compound & symmetry & method & result \\
\hline
Hf2Si2SeS & P4mm, tetragonal & PBEsol & theoretical band gap 0.00 eV \\
ordered SnS1.25Se0.75 & R3m, rhombohedral & LDA & hole conductivity effective mass (directional harmonic mean) 0.989 mₑ \\